| Formula | Space group | Functional | Modulus of elasticity in shear (isotropic) [GPa] | Isotropic modulus of elasticity E [GPa] | Isotropic transverse contraction ratio | Single-crystal elastic constant C11 [GPa] | Single-crystal elastic constant C12 [GPa] | Single-crystal elastic constant C13 [GPa] | measured |
|---|---|---|---|---|---|---|---|---|---|
| Bi12 Ge1 O20 | I23, No. 197 | HSEsol | 35.5 | 90.2 | 0.271 | 137 | 30.2 | 30.2 | shear modulus = 34.95 GPa (cubic, single crystal, 295 K, Hill average of single-crystal constants, adiabatic, resonance), Young's modulus = 82 GPa, Poisson's ratio = 0.216 (cubic, single crystal, 295 K, Hill average of single-crystal constants, adiabatic, resonance), C11 = 126 GPa, C12 = 30.5 GPa (single crystal, 300 K) |